| compound | system | method | remark | result |
|---|---|---|---|---|
| bare Cu(111) | reaction phenol → OPh* + H* (by O-H scission), 0.88 nm² cell, gas at 10 Pa | transition-state theory on r2SCAN+rVV10 | this method missed its lab check on sticking probabilities; assumes that the H is carried off | log10(net TOF / s⁻¹) at 150 °C, without competing reactions 4.0; log10(net TOF / s⁻¹) at 250 °C, without competing reactions 3.3; log10(net TOF / s⁻¹) at 350 °C, without competing reactions 2.8; log10(net TOF / s⁻¹) at 450 °C, without competing reactions 2.4 |
| HF-induced Si–H bond rupture in SiH₃-H in aqueous media | 3 additional explicit water molecules, 1 M etchant, associative mechanism | ωB97M-V/C-PCM//B3LYP-D4 | this method missed its lab check; in ωB97M-V/SMD it lies below a neighboring minimum, so is no barrier from that side | relative Gibbs free energy of TS1 (Si-F bond forming and 2 H transfers, 25 °C, separated reactants set to zero) 92.5 kJ mol⁻¹; free energy of the second transition state (Si–H bond breaking and hydrogen transfer) with respect to the isolated reactants at 25 °C 82.7 kJ mol⁻¹ |
| a-SiN:H with 20 at.% H (Si₄₄N₆₂H₂₆ model) | reaction Si-N + HF → Si-F + H-N of one molecule with one Si-N bond, lowest value found among bonds of this type | PBE0-D3(BJ) on r2SCAN+rVV10 geometries | the same calculation in r2SCAN+rVV10 missed its lab check on reaction energies; the glass is a bond-switching model | overall reaction energy from the free gas molecule and guest-free glass to the product (negative if downhill) -1.96 eV |
| one Ne atom on free-standing monolayer h-BN with a six-atom hole (one ring) whose 6 rim atoms each carry one H | at the physisorption minimum | r2SCAN+rVV10 | - | theoretical Γ–Γ electronic gap with 72 membrane atoms per supercell 4.95 eV |
| clean molybdenum (110) surface | reaction RuCp2 → Ru(C5H5)* + C5H5* (RuCp2 = bis(cyclopentadienyl)ruthenium), surface cell area 1.12 nm² | rev-vdW-DF2//r2SCAN+rVV10 | r2SCAN+rVV10 missed its lab check on barriers; a higher saddle may lie on the way; crowded by its periodic images; the adsorbed molecule has a nearly broken bond | energy barrier with respect to the adsorbed state 1.03 eV |
| gaseous WO(OiPr)4 | - | PBE0-D3(BJ) | - | minimum W-O distance from the central atom to a ligand 1.695 Å; longest W-O bond length, centre to ligand 1.897 Å; q(W) of the central atom, IAO 1.99 e; Bader charge of the central W atom 3.08 e |
| splitting of chemisorbed MoOBr₄ into adsorbed MoBr₄ and an oxygen adatom on Si-terminated Mo₃Si(110) | - | optB88-vdW//rev-vdW-DF2 | this method puts whole depositions too far uphill | reaction energy at infinite separation of the adsorbed species -0.24 eV |
| CH₃ + O → CH₂ + OH reaction with all species adsorbed on Rh(111) | - | optB88-vdW//rev-vdW-DF2 | the same calculation in rev-vdW-DF2 missed its lab check | activation energy relative to the separately adsorbed reactants 1.37 eV |
| amorphous Al₂O₃ with 7.2 OH per 100 Å² of surface | reaction O-H* + Ru(C6H6)(chd) → O-Ru(C6H6)(chd·H)* (Ru(C6H6)(chd) = (benzene)(1,3-cyclohexadiene)ruthenium), surface cell area 1.11 nm² | optB88-vdW//r2SCAN+rVV10 | not checked against measurements; one patch of a glass that a learned potential made; other bonds change too; the slab has a lower form | reaction energy from the separated reactants to the adsorbed products -1.04 eV |
| the gas-phase reaction Hf(CH3)2Cp2 + Si(OH)(NH2)3 → Hf(OSi(NH2)3)(CH3)Cp2 + CH4 | second reactant: a molecular model of a silanol on nitride; surface modeled: silicon nitride | ωB97M-V//ωB97X-D3(BJ) | - | Eckart tunneling coefficient of the highest-lying transition state at 100 °C 1.3; Eckart tunneling coefficient of the highest-lying transition state at 200 °C 1.2; Eckart tunneling coefficient of the highest-lying transition state at 300 °C 1.1; Eckart tunneling coefficient of the highest-lying transition state at 400 °C 1.1 |
| gas-phase reaction AsMeCl2 → AsCl2 + Me | - | r2SCAN-D4//PBE0-D3(BJ) | - | BDE at 298 K 241.9 kJ mol⁻¹ |
| Si(111):H (1 H per top Si) after H → Cl exchange at 2.6 sites/nm² | recoil ejection of Cl from the surface, Cl knocked outward at 0° to the surface normal, no atom higher, 1 Cl-Si bond to the substrate, 1.15 nm² supercell at 0 K | r²SCAN | - | pre-recoil Cl–Si bond distance between the kicked species and the surface 2.08 Å; pre-recoil Bader charge QB of the Cl that receives the kick -0.75 e |
| free-standing (001) slab of polar orthorhombic (Pca21) Hf₀.₅Zr₀.₅O₂ with 3 cation layers | polar axis c, Hf and Zr in alternate planes, 1×2 cell, with 1 × (O²⁻ added on the positive face and O²⁻ taken off on the negative face) per 53 Å² cell, faces named by its polarization as cut | LDA on r2SCAN+rVV10 geometries | not checked against measurements | bulk energy difference ΔE, parent phase minus monoclinic (P21/c) phase 43.9 meV per cation |
| gas-phase dissociative ionization e⁻ + Si(OH)(OEt)3 → Si(OEt)3⁺ + OH + 2 e⁻ | - | ωB97M-V//ωB97X-D3(BJ) | not checked against measurements | 0 K thermochemical limit for the reaction 11.63 eV |
| clean InP(110) surface | reaction AsH3(g) → AsH2* + H* (dissociative adsorption; AsH2 goes to the In atom and H to the P atom) at two top atoms that surface each other across a trough (bare In and bare P), cell area 1.47 nm² | rev-vdW-DF2//r2SCAN+rVV10 | not checked against measurements | reactant adsorption energy (negative if bound) -0.53 eV; ΔE_rxn (separated reactants → product) -0.66 eV |
| gas-phase dissociation RuCpEt → RuEt + Cp | - | ωB97M-V//ωB97X-D3(BJ) | not checked against measurements; a species has a lower, rearranged form | BDE at 0 K 4.22 eV |